Simulation summary

| Crystal | Space group | System | Method | Remark | Result |
|---|---|---|---|---|---|
| MoSr3O6 | No. 14 | O vacancy (VO), 4e position (0.18, 0.05, 0.28), grown under conditions most conducive to this defect | r2SCAN with HSE06 band edges | further charges may be stable; From another starting structure this defect rearranged the whole cell, so a lower form exists, its energies are upper limits, and its levels may be wrong | charge-state +2 formation energy (EF at the VB maximum) -5.06 eV; charge-state +1 formation energy (EF at the VB maximum) -2.51 eV |
| molybdenite (molybdenum disulphide) | No. 194 | complex of a Ta substitutional on Mo and a Se substitutional on S (TaMo–SeS) | DFT-r2SCAN | - | minimum energy found with respect to the nearest pair for charge -1 and defect–defect distance 3.98 Å -0.06 eV; minimum energy found with respect to the nearest pair for charge -1 and defect–defect distance 4.61 Å -0.08 eV; minimum energy found with respect to the nearest pair for charge -1 and defect–defect distance 5.08 Å -0.05 eV |